Computed values

Task: estimate the r2SCAN, from the optical spectrum result for SrY3Te4 (space group R3m).
Answer: plasma energy of the free electrons 2.83 eV

Q: What does r2SCAN, from the optical spectrum give for Al3Zr10N16 (space group R-3m)?
A: The plasma energy of the free electrons is 2.16 eV.

Task: estimate the r2SCAN, from the optical spectrum result for InTa2Nb6S24 (space group C2/m).
Answer: plasma energy of the free electrons 4.86 eV

Q: What does r2SCAN, from the optical spectrum give for FeCo2Si6 (space group Cmcm)?
A: The plasma energy of the free electrons is 3.64 eV.

Task: estimate the PBEsol, from the optical spectrum result for Sr2Y6SbSe7 (space group Fm-3m) (wavelength: 555, thickness: 200).
Answer: plasma energy of the free electrons 3.30 eV

Q: What does r2SCAN, from the optical spectrum give for KTaO2F (space group P3121)?
A: The plasma energy of the free electrons is 3.71 eV.

Q: What does r2SCAN, from the optical spectrum give for Cu3ZnMnS5 (space group R3m) (wavelength: 555, thickness: 200)?
A: The plasma energy of the free electrons is 2.57 eV.

Task: estimate the r2SCAN, from the optical spectrum result for DyZrPb (space group P4/nmm).
Answer: plasma energy of the free electrons 2.74 eV